Computed values

- perovskite TlMnF₃, on the lattice of KMnF3: DFT-PBE calculated band gap 1.07 eV
- Cu7Zn (space group P2/m), +1.6% biaxial strain in the (001) plane, other dimensions held: DFT-PBE calculated band gap 0.00 eV